Calculated properties

## trigonal Sn₃AgPt₂Th₂Tm [P3m1, trigonal]
r²SCAN, without spin-orbit coupling, at 300 K results
electron DOS mass: 1.82 mₑ
density of states effective mass of holes m_dh: 0.87 mₑ